Task: estimate the LAK result for Ag3 Al4 Ge1 La2 [P4̄m2, tetragonal] (remark: doubtful: it includes the strain energy of another functional's geometry).
Answer: formation energy -0.32 eV per atom

Q: What does SOGGA give for TaRuCoAl [Pmmm]?
A: The formation energy is -0.45 eV per atom.

Q: What does rev-vdW-DF2 give for S2 Sn3 Te4 [P3m1, trigonal]?
A: The formation energy is -0.17 eV per atom.

Task: estimate the MS-PBEl result for Ni1 Pt12 Re3 [P4/mmm, tetragonal] (remark: doubtful: it includes the strain energy of another functional's geometry).
Answer: formation energy 0.02 eV per atom

Q: What does HSE06 hybrid DFT give for In4 Pt1 [Im3̄m, cubic]?
A: The formation energy is -0.18 eV per atom.

Q: What does PET-MAD-S 1.6 (machine-learned potential) give for TiV3Rh12 [Im-3m]?
A: The formation energy is -0.49 eV per atom.

Q: What does RPA@r2SCAN give for B1 In3 P4 [Amm2, orthorhombic]?
A: The formation energy is -0.07 eV per atom.

Q: What does DFT (PBEsol) give for In1 N2 V7 [P4/mmm, tetragonal]?
A: The formation energy is -0.55 eV per atom.

Task: estimate the DFT (PBEsol) result for Ni3 Ti5 [P4/mmm, tetragonal].
Answer: formation energy -0.31 eV per atom

Task: estimate the r2SCAN meta-GGA result for Ca2 Ge4 S3 Se3 [P2/m, monoclinic].
Answer: formation energy -0.83 eV per atom

Q: What does HSE06 hybrid DFT give for Co2 Mn1 Pd2 [I4mm, tetragonal] (remark: doubtful: it includes the strain energy of another functional's geometry)?
A: The formation energy is -0.21 eV per atom.

Task: estimate the DFT (PBEsol) result for Cr3W2 [C2/m].
Answer: formation energy 0.10 eV per atom

Task: estimate the r2SCAN+rVV10 result for C₂₄H₁₀F₂₄N₁₀Co₂ [P1̄, triclinic].
Answer: formation energy -0.82 eV per atom

Task: estimate the DFT (PBEsol) result for Ca1 In6 Pd1 [P4/mmm, tetragonal].
Answer: formation energy -0.29 eV per atom

Q: What does r2SCAN meta-GGA give for Cs1 F6 Os1 [R3̄m, rhombohedral] (remark: doubtful: two programs disagree under PBEsol)?
A: The formation energy is -2.38 eV per atom.

Q: What does DFT (PBEsol) give for Pd3 Pt1 Se6 Te2 [P1, triclinic]?
A: The formation energy is -0.36 eV per atom.